DFT results

RbKMgH4 in Cmcm
functional: r²SCAN
electron effective mass along c: 0.45 m₀
effective electron mass in the a direction: 0.50 m₀
electron effective mass along b: 0.53 m₀